Computed values

Formula; Case; Theory; Remark; Zr 3d5/2 core-level binding energy (CLBE, from the surface's pre-adsorption vacuum level, aligned to one measured peak) [eV]
hydroxylated monoclinic HfO2(-111), with 2.3 terminal OH, 2.3 bridging OH and 2.3 H2O per nm²; "Zr atom (in C6H18N3Zr; bonded to 3 N, and to 2 O of the surface) of the adsorbed product of the step O-H* + Zr(NMe2)4 → O-Zr(NMe2)3* + HNMe2, coverage 0.76 per nm²"; HSE06 ΔSCF on r2SCAN+rVV10 geometries; "its lab check passed, but had no case like this; its calibration, in a metal, may not carry over; the product may have lower forms; less sure for a transition metal in a compound"; 185.95
hydroxylated monoclinic ZrO2(001), with 7.5 bridging OH per nm²; "surface Zr atom (bonded to 6 O, and to O of the adsorbate; 1.0 Å below the adsorbate-free surface's top heavy atom) beside the adsorbed product of the step O-H* + AlMe2(OiPr) → O-AlMe(OiPr)* + CH4, coverage 0.93 per nm²"; HSE06 ΔSCF on r2SCAN+rVV10 geometries; "its lab check passed, but had no case like this; its calibration, in a metal, may not carry over; the product may have lower forms; less sure for a transition metal in a compound"; 186.60
bare amorphous Al2O3; "Zr atom (in Cl3Zr; bonded to 3 Cl, and to 2 O of the surface) of reacted ZrCl4 (split into Cl3Zr (on Al and O) and Cl (on Al)), coverage 0.90 per nm²"; PBEsol ΔSCF on r2SCAN+rVV10 geometries; "its lab check passed, but had no case like this; one small patch, and a learned potential made the glass; its calibration, in a metal, may not carry over; other products may be lower; less sure for a transition metal in a compound"; 188.26